Simulation summary

* LiFeMoO₄Cl (space group #11): r2SCAN+U largest sphere-integrated spin magnetic moment 3.39 μ_B
* Rh₄Ir₂Pd (space group #166): r2SCAN meta-GGA imaginary part of the interband dielectric function at 0.5 eV 258, imaginary part of the interband dielectric function at 0.75 eV 107, imaginary part of the interband dielectric function at 1 eV 64, imaginary part of the interband dielectric function at 1.25 eV 50, imaginary part of the interband dielectric function at 1.5 eV 39, imaginary part of the interband dielectric function at 2 eV 31
* HfNiCu₄ (space group #216): r2SCAN meta-GGA intensity reflection coefficient at 450 nm 41 %, intensity reflection coefficient at 550 nm 64 %, intensity reflection coefficient at 633 nm 63 %, intensity reflection coefficient at 650 nm 61 %
* CaLa₂NbO₆ (space group #148): r2SCAN meta-GGA convex hull distance ΔE_hull 74 meV per atom, energy of cohesion 6.69 eV/atom, theoretical density 5.91 g cm⁻³